Computed values

Calculations on AgBSe2 [C2/c] with r²SCAN+rVV10 yield a bulk modulus K of 27 GPa.